Computed values

LaRh2Ge2 (lanthanum rhodium germanide) (P4/nmm, No. 129)
functional: r²SCAN
magnetic moment per atom: 0.00 Bohr magnetons per atom